Pt8GeSi7 in #8
functional: LDA
density of states within about 0.4 eV of the Fermi level: 0.265 states/eV per atom